formula & space group & system & method & result & measured \\
\hline
HfZrSn$_{2}$S$_{8}$ & P3m1 & - & PBE+D3(BJ) & theoretical widest DOS gap near the Fermi level E$_{F}$ 0.942 eV; theoretical E$_{LUMO}$ − E$_{HOMO}$ 0.942 eV & - \\
rock-salt zinc monoxide(110) slab & - & thickness t = 15.1 Å & SCAN & theoretical minimum direct band gap 0.545 eV & bulk ZnO (P63mc): band gap 3.37 eV (300 K) \\